Simulation summary

DFT-r2SCAN predicts that the strontium yttrium platinum oxide Sr2YPtO6 (Fm-3m) has an average net Bader charge per Sr atom of 1.65 e, an average net Bader charge per Y atom of 2.18 e, an average net Bader charge per Pt atom of 1.88 e and an average net Bader charge per O atom of -1.23 e.